Simulation summary

Within r²SCAN, InOOH-type scandium oxyhydroxide is found to have an electronic permittivity by r2SCAN of 3.83.

Within r²SCAN, lithium tetrachlorozincate (space group I-42m) is found to have an electronic permittivity by r2SCAN of 2.54.

sodium thiosulfate (space group Cmc2<sub>1</sub>) was studied in r²SCAN, where its electronic permittivity by r2SCAN equals 2.61.

Ba<sub>3</sub>Ta<sub>2</sub>O<sub>8</sub> (space group R-3m) was studied in r²SCAN, where its electronic permittivity by r2SCAN equals 3.46.